ZrVS3Se in Pm, +1.5% uniaxial strain along [010] by HSE06 → magnetic moment 0.17 μB/atom
InSnCrCl6 in P3, trigonal, sheared by +4.5% between the [1-100] and [11-20] axes by r2SCAN+rVV10 → magnetic moment 0.33 μB/atom
NpCr2Ge2 in I4/mmm, tetragonal by HSE06 → magnetic moment 0.73 μB/atom
Mn4C in Pm-3m, cubic, at the lattice parameters of Mn4N by LDA+SOC → magnetic moment 1.48 μB/atom
CrRu2ZnN in P4/mmm, tetragonal by r2SCAN → magnetic moment 0.49 μB/atom
LaMnSiN in P4/nmm, tetragonal, ε = -3.6% along [001], all other strain components zero by r2SCAN → magnetic moment 0.45 μB/atom
Pb3Ni2O5 in Cmmm, orthorhombic by r2SCAN → magnetic moment 0.06 μB/atom
CoAu6In2 in C2/m, monoclinic by r2SCAN → magnetic moment 0.21 μB/atom
Fe3NiSi4 in R3, rhombohedral, external pressure of 2.5 GPa by GAM → magnetic moment 0.28 μB/atom
RbMnCl3 in P4/mbm, spins parallel by LDA+U → magnetic moment 1.00 μB/atom
PdFeCl4 in I-4, tetragonal, parallel spins by PBEsol → magnetic moment 0.67 μB/atom
iron thiogallate in P-3m1, trigonal, ferromagnetic (0001) planes stacked antiferromagnetically by rev-vdW-DF2 → magnetic moment 0.00 μB/atom